First-principles data

formula	case	theory	remark	result
C_O + H near the interface of amorphous Al₂O₃ on amorphous InGaZnO₄	0.1 Å into the amorphous InGaZnO4 from interface 2	DFT-r2SCAN	one site in one model; one charge is only metastable; the glass itself may hold the carrier; the passivant doesn't stay bonded at the defect; the defect moves or rebonds away from this site; includes a wider rearrangement of the stack; an unsure charge correction; its depth differs with its charge; the same calculation in HSE06 missed its lab check	E(+7/+3) − E_V, with E_V of amorphous InGaZnO₄ 1.54 eV
C replacing O near the interface of an amorphous SiO₂ layer on amorphous InGaZnO₄	2.5 Å into the amorphous InGaZnO4 from interface 2	DFT-HSE06	one site in one model; one charge is only metastable; includes a wider rearrangement of the stack; an unsure charge correction; its depth differs with its charge; this method missed its lab check	E(+4/+3) − E_V, with E_V of amorphous InGaZnO₄ 3.65 eV